First-principles data

## Zn2TaN3 in Cmc21, C on N's site, site 4a at 0 0.35 0.86, in equilibrium with the phases into which the crystal would decompose
r2SCAN with HSE06 band edges results
formation energy (charge -1, Fermi level at VBM): 4.18 eV